Within detailed balance with unit sticking on rev-vdW-DF2, Ru(Me-amd)2(CO)2 adsorbed on Ru(0001) (Me-amd: N,N'-dimethylacetamidinate) (remark: this method missed its lab check on binding energies) is found to have a lg(k_des/s⁻¹) at T = 200 °C of -14.9, a lg(k_des/s⁻¹) at T = 300 °C of -8.2 and a lg(k_des/s⁻¹) at T = 400 °C of -3.5.
Within detailed balance with unit sticking on optB88-vdW//rev-vdW-DF2, Mo(C6H6)(CO)3 on Mo(110) (remark: the same calculation in rev-vdW-DF2 missed its lab check on binding energies) is found to have a lg(k_des/s⁻¹) at T = 200 °C of -33.7, a lg(k_des/s⁻¹) at T = 300 °C of -24.3 and a lg(k_des/s⁻¹) at T = 400 °C of -17.7.
Within detailed balance with unit sticking on rev-vdW-DF2, SiHCl3 on Si-terminated tetragonal MoSi2(112) (remark: this method missed its lab check on binding energies) is found to have a lg(k_des/s⁻¹) at T = 200 °C of 12.3, a lg(k_des/s⁻¹) at T = 300 °C of 12.8 and a lg(k_des/s⁻¹) at T = 400 °C of 13.2.